Calculated properties

cubic Si (silicon) (Fd-3m, no. 227), with an isotropic external pressure maintained at 8 GPa
functional: RPBE
unit-cell parameter a: 5.355 Å

interfacial O at coincident Cu(111)/3C-SiC(-1-1-1) (C-terminated), area per solute 0.72 nm², supercell with 13:9 surface cells, rotation angle 13.9°, in-plane strains in SiC of -1.4% and -1.4%
functional: RPBE
remark: the same calculation in r2SCAN missed its lab check; an idealized interface, with no sites tried inside the SiC; includes a transfer of charge that parted faces wouldn't have
effect of solute on work of separation, per solute atom, Rice-Wang (positive = cohesion-enhancing, negative = embrittling), SiC-side fracture surface carrying the solute: -0.43 eV

2H-MoS2 (P63/mmc), N on S's site, 2H polytype, at the measured lattice, charge 0, C3v symmetry, local vibrational mode: the 3rd highest of 3, mostly of atoms other than the defect's N, in a phonon gap
functional: HSE06
remark: its lab check passed, but had no case like this
harmonic vibrational wavenumber: 251 cm^-1

alpha-quartz silica, Hg<sub>Si</sub> center, total spin moment of 1 μB in the -1 charge state and 0 μB in the -2 charge state, with a metastable structure in the -2 charge state
functional: r2SCAN
mass-weighted displacement ΔQ between charge states -1 and -2: 1.92 amu^½ Å
maximum atomic displacement between charge states -1 and -2: 0.16 Å